DFT results

At the r²SCAN+rVV10 level, CuMnTe4 (space group P21/c) shows a ΔE for the lowest-energy site swap of two unlike atoms of 0.11 eV.

According to r2SCAN, Cd<sub>3</sub>BeTe<sub>4</sub> (space group P-43m) (elements: metals) has a ΔE for the lowest-energy site swap of two unlike atoms of 0.00 eV.

According to r2SCAN, Ni<sub>7</sub>Pt (space group Fm-3m) has a ΔE for the lowest-energy site swap of two unlike atoms of 0.01 eV.

At the r2SCAN level, Sr<sub>2</sub>AgAl<sub>7</sub> (space group P4mm) (elements: metals) shows a ΔE for the lowest-energy site swap of two unlike atoms of -0.07 eV.